With r²SCAN+rVV10, we obtain for a shorted FeCAP made of (001)-oriented Pca21 Hf0.5Zr0.5O2 and W(110) electrodes (8 cation planes thick, ordered alloy, bcc W strained to fit the film, abrupt single-domain model, polarization counted from cubic fluorite, with 1 O removed for each outermost cation at its top interface, polarized away from the top interface, at the interface that the polarization points toward) (remark: not checked against measurements) a number of contacts from film Hf to electrode W, normalized by interface area of 15.1 per nm², a minimum distance between Hf in the film and W in the electrode of 2.84 Å and an average length of interfacial contacts between Hf atoms of the film and W atoms of the electrode of 3.30 Å.